{"compound": "Mn5O8", "space_group": "C2/m", "method": "HSE06", "E_form [eV per atom]": -1.8}
{"compound": "vacancy-ordered double perovskite Cs2TeCl6", "space_group": "Fm-3m", "method": "r2SCAN", "optical dielectric constant calculated with r2SCAN": 3.30}
{"compound": "rhenium selenide sulfide", "space_group": "F4̄3m", "method": "r²SCAN+rVV10", "ρ_calc [g/cm³]": 8.80, "energy above the lowest-energy combination of other phases [meV atom⁻¹]": -6, "cohesive energy (E_coh) [eV per atom]": 5.17}
{"compound": "LuCuTe₂", "space_group": "P2₁/m", "method": "r2SCAN", "magnetization M [μB per atom]": 0.0}